When Rb₂FeSe₂O₆ [R3̄m, no. 166] is calculated with MACE-MPA-0 (machine-learned potential), the elastic stiffness coefficient c44 is 13.25 GPa, the ν (Hill average) is 0.345, the longitudinal wave speed c_L in a polycrystal is 4.071 km/s, the polycrystalline transverse sound velocity is 1.980 km/s and the θ_D from the mean sound velocity is 256.8 K. We ran WC on BaLi₂O₂ [I4₁/amd, no. 141] and found that its softest optical mode frequency at q = 0 (negative if unstable) is -60.39 cm⁻¹. We ran MACE-MPA-0 (machine-learned potential) on Fe₅RhPd₂ [I4/mmm, no. 139] and found that its elastic stiffness coefficient c44 is 98.18 GPa, its ν (Hill average) is 0.358, its longitudinal wave speed c_L in a polycrystal is 5.104 km/s, its polycrystalline transverse sound velocity is 2.398 km/s and its θ_D from the mean sound velocity is 337.9 K. We ran TASK on C₂H₈N₂ [P2₁/c, no. 14] (P = 2 GPa) (remark: doubtful) and found that its direction-averaged hole mass m_h (harmonic mean) is 1.159 m₀. When 15R-carborundum [R3m, no. 160] (applied [112̄0]–[11̄00] shear of +0.75%) is calculated with DFT-PBEsol, the direction-averaged hole mass m_h (harmonic mean) is 0.751 m₀, the strain energy E_s is 0.347 meV per atom and the shear stress τ is 1.433 GPa. Experimentally, unstrained SiC (alpha, wurtzite, P63mc) has a hole mass of 1 m_e (300 K). We ran PBEsol+DMFT on SnV₂S₅Te [P3m1, no. 156] (at the lattice parameters of SnMo₂S₅Te) and found that its largest local d moment surviving at long times in the paramagnet is 0.641 μ_B, its largest instantaneous d-shell moment m_inst is 1.907 μ_B and its quasi-particle mass in units of the bare band mass is 1.608. When NbWCu₂Al₄ [C2, no. 5] is calculated with r2SCAN+SOC, the DOS within ~0.4 eV of E_F is 0.554 states/eV per atom. We ran DFT-r2SCAN on Ta₃WB₃ [R3m, no. 160] and found that its DOS within ~0.2 eV of E_F is 0.392 states/eV per atom.